Simulation summary

compound; symmetry; case; functional; remark; result
Ge (germanium); -; interstitial Ga diffusion, diamond-cubic, singly positive; HSE06; -; 3D migration barrier 1.23 eV
Al2O3 (alumina); C2/m, #12; interstitial Zn diffusion, θ-phase, net charge 0; r2SCAN; -; "E_m along [0 1 0] 0.48 eV; upper limit of the migration energy within the (1 0 0) plane 2.44 eV; upper bound to the energy barrier for migration in three dimensions 3.04 eV"
Y3Al5O12 (YAG); Ia-3d, #230; interstitial Sb diffusion, garnet, singly negative; HSE06; "In r2SCAN a form with the displaced host atom further from the guest, or the host further rearranged, lies up to 0.4 eV below the lowest compact form; The lowest form's or the saddle's largest moves, in the smaller cell and then in HSE06, add up to over 0.8 Å, so HSE06's value is less sure"; 3D migration barrier 0.75 eV
GeO2; -; N migration by the vacancy mechanism, α-quartz, on O's site, paired with a vacancy of O, charge +1; r2SCAN; "r2SCAN's barrier changed by -0.34 eV from the smaller supercell to the larger, so it may not be converged in the cell's size; In r2SCAN a form with the empty site further from the guest, or the host further rearranged, lies up to 1.4 eV below the lowest compact form; The r2SCAN search in 243 sites also met a path whose top is at only about 2.0 eV; this method missed its lab check"; 3D migration barrier 2.86 eV